When K2AlF6 in P-3m1 is calculated with WC, the lowest zone-center optical phonon frequency (negative if imaginary) is 49.10 cm-1.
We ran PET-OMat-S (machine-learned potential) on cubic ZnCoAuHf in #216 (remark: not the ground state) and found that its lowest zone-center optical phonon frequency (negative if imaginary) is 111.4 cm-1.